Calculated properties

| Crystal | Symmetry | Case | Functional | Remark | Result |
|---|---|---|---|---|---|
| Zn$_{3}$Cd$_{3}$SSe$_{5}$ | P1, no. 1 | neutral Se monovacancy (site 2 of 5), 24-atom host supercell, chemical potentials taken from the elemental phases | vdW-DF3-opt1 | doubtful: it includes the strain energy of another functional's geometry | defect formation energy 3.03 eV |
| Pt$_{5}$SSe$_{5}$Te$_{4}$ | P3m1, no. 156 | substitutional Br impurity at the Se site (site 2 of 5), 1 out of 15 | MACE-MPA-0 (machine-learned potential) | doubtful: it includes the strain energy of another functional's geometry | substitution energy 0.42 eV |